Computed values

Compound; Space group; Theory; Atomic volume [Å³ per atom]
strontium zinc nitride (SrZn2N2); P-3m1; PET-OMat-S (machine-learned potential); 14
CuPt-ordered GaP0.5As0.5; R3m; PBE; 22